First-principles data

## cubic CsSrI3 in #221
DFT-PBEsol results
remark: doubtful
direction-averaged hole mass mh (harmonic mean): 1.282 m0

## gamma-WO3, uniaxially strained by +1.6% along [001]
revTPSS results
remark: doubtful: the cells may differ in a second way, such as a distortion that only some of them made, so their differences needn't come from the stated change
direction-averaged hole mass mh (harmonic mean): 1.641 m0

## rhombohedral Pb3CdSSe3 in #160, +2% biaxial (0001) strain at constant perpendicular cell length
DFT-PBE results
direction-averaged hole mass mh (harmonic mean): 0.244 m0
strain energy per atom: 7.656 meV/atom
mean biaxial stress (tension positive): 2.109 GPa

## orthorhombic Hf3SiO8 in #71, -1.5% biaxial strain parallel to (100)
LAK results
direction-averaged hole mass mh (harmonic mean): 1.707 m0
strain energy per atom: 7.432 meV/atom
mean biaxial stress (tension positive): -6.577 GPa

## monoclinic Pb5Se2Te3 in #12, -1% biaxial strain parallel to (001)
DFT-PBEsol results
remark: doubtful
direction-averaged hole mass mh (harmonic mean): 0.101 m0

## orthorhombic Li8SiGeO8 in #38, [010] axis strained by +1.6%, remaining dimensions unchanged
DFT-PBEsol results
direction-averaged hole mass mh (harmonic mean): 2.688 m0
strain energy per atom: 0.943 meV/atom
tension-positive uniaxial stress: 2.637 GPa

## monoclinic W5S6Se4 in #8
PBE+D3(BJ) results
direction-averaged hole mass mh (harmonic mean): 0.709 m0

## InAl3P2As2 in Pmm2, +1.6% uniaxial strain along [100], other dimensions held
DFT-PBE results
direction-averaged hole mass mh (harmonic mean): 0.236 m0
strain energy per atom: 2.331 meV/atom
tension-positive uniaxial stress: 1.989 GPa

## PbZn4Se5 in R3m
LAK results
direction-averaged hole mass mh (harmonic mean): 0.495 m0

## orthorhombic BaMgOS in #63
DFT-PBEsol results
direction-averaged hole mass mh (harmonic mean): 0.748 m0
G_VRH: 35.19 GPa
polycrystalline Young's modulus (Hill): 88.24 GPa
Hill-averaged Poisson ratio: 0.254
longitudinal sound speed in the polycrystalline material: 4.931 km s⁻¹

## monoclinic Ge3Si3N8 in #6, +2.4% biaxial strain parallel to (100)
PBE+D3(BJ) results
direction-averaged hole mass mh (harmonic mean): 1.125 m0

## tetragonal Na3V6N11 in #100, uniaxially strained by -1% along [100]
DFT-r2SCAN results
direction-averaged hole mass mh (harmonic mean): 1.659 m0
strain energy per atom: 0.333 meV/atom
tension-positive uniaxial stress: -0.765 GPa

## AgP2BiSe6, 2D sheet, under an in-plane biaxial strain of +3%
DFT-PBE results
direction-averaged hole mass mh (harmonic mean): 0.708 m0
strain energy per atom: 9.236 meV/atom
mean in-plane 2D stress (positive = tensile): 1.254 N/m

## orthorhombic Ba2TiSnO6 in #25, pressurized to 12 GPa
DFT-PBE results
remark: doubtful
direction-averaged hole mass mh (harmonic mean): 1.051 m0

## monoclinic Mg2C2O3S3 in #5
RPBE results
direction-averaged hole mass mh (harmonic mean): 4.243 m0

## monoclinic Ba2PbGeF12 in #12, uniaxially strained by -1.5% along [010]
DFT-PBEsol results
direction-averaged hole mass mh (harmonic mean): 3.247 m0
strain energy per atom: 0.843 meV/atom
tension-positive uniaxial stress: -0.918 GPa